Computed values

4H-SiC [P63mc], (V_Si + H_i) complex, 4H polytype, charge -2, spin 1/2, on the quasi-cubic site of Si, about C1 symmetry, nucleus: C with 4 Si at 1.87 to 1.90 Å, 2.91 Å from the atom with the most spin | DFT-HSE06 | principal ¹³C hyperfine coupling constant of smallest magnitude: 12.2 MHz | A(¹³C) principal value (second largest in magnitude): 12.3 MHz | largest-magnitude principal value of the ¹³C hyperfine tensor: 25.5 MHz | core spin-polarisation contribution to the ¹³C Fermi contact term: -4.41 MHz